DFT results

| crystal | space group | case | functional | result |
|---|---|---|---|---|
| LaY4In5 | P4/mmm | Hf substituting for Y (site 1 of 2), 1 in 16 | HSE06 hybrid DFT | mean density of states in a window of roughly ±0.4 eV centred on E$_F$ 0.469 states/eV per atom |
| YScSe2 | P-3m1 | (11-20) surface, 9.5 Å film | r2SCAN+SOC | calculated band gap 0.00 eV |
| LaMn3Ge2 | P63/mmc | - | GGA-PBEsol | B$_0$ 119 GPa |
| ordered InAs$_{0.375}$Sb$_{0.625}$ | R3m, #160 | neutral antimony vacancy (VSb) (site 4 of 5), 48-atom simulation cell | DFT-LDA | calculated highest occupied to lowest unoccupied eigenvalue gap 0.000 eV |
| Ag$_3$Cu (1 0 0) | P4/nmm, #129 | 8.5-Å-thick slab | DFT-LDA | calculated band gap 0.00 eV |
| LaNi$_6$Cu$_6$ | C2/m, #12 | gold substitutional on nickel (AuNi) (12-fold site), 1 out of 12 | HSE06 hybrid DFT | mean density of states in a window of roughly ±0.4 eV centred on E$_F$ 0.395 states/eV per atom |
| Ba$_2$AuSe (0 0 1) | Pmmn, #59 | 9.4-Å-thick slab | GGA-PBEsol | mean density of states in a window of roughly ±0.2 eV centred on E$_F$ 1.084 states/eV per atom |
| Ag2HgSnSe2Te2 | Fmm2 | Bi substituting for Hg, 1 in 4 | HSE06 hybrid DFT | substitution energy 0.80 eV |
| Cd$_5$Hg$_7$S$_{12}$ | Pm, #6 | - | GGA-PBEsol | ΔE$_f$ -0.35 eV/atom |
| Y$_2$IrAuC | P4/mmm, #123 | nickel substitutional on gold (NiAu), with 25% nickel | r2SCAN meta-GGA | mean density of states in a window of roughly ±0.4 eV centred on E$_F$ 0.373 states/eV per atom |
| Al$_2$S$_2$Te | I4$_1$md, #109 | - | PET-OMAD-S+D3(BJ) (machine-learned potential) | isotropic shear modulus μ (Hill approximation) 23.67 GPa; VRH Young's modulus 55.84 GPa; single-crystal elastic constant C11 66.52 GPa; single-crystal elastic constant C12 1.36 GPa; single-crystal elastic constant C13 16.81 GPa; single-crystal elastic constant C33 59.06 GPa |
| β-MoSi2 | P6222 | Te substituting for Si, 1 in 18 | HSE06 hybrid DFT | calculated largest energy gap near the Fermi level 0.214 eV; calculated highest occupied to lowest unoccupied eigenvalue gap 0.000 eV |
| FrLuSe$_2$ (11-20) | R-3m, #166 | 6.2-Å-thick slab | r2SCAN meta-GGA | EA 2.12 eV |
| BaSc2Se4O12 | P-1 | Fe substituting for Se (site 2 of 2), 1 in 8 | HISS | calculated largest energy gap near the Fermi level 3.504 eV; calculated highest occupied to lowest unoccupied eigenvalue gap 3.504 eV; net spin magnetic moment per cell 4 Bohr magnetons; highest spin moment of any atom 3.097 Bohr magnetons |
| Ru2PtGa3 | - | (010) film, about 13 Å thick ({110} on the underlying cubic axes), with Fe for the outermost Ru | DFT-LDA | spin polarization ratio near the Fermi energy -49.23 %; highest spin moment of any atom 2.058 Bohr magnetons |
| ZrTeSe$_4$ | P2/m, #10 | - | SevenNet-0+D3(BJ) (machine-learned potential) | B$_0$ 23 GPa |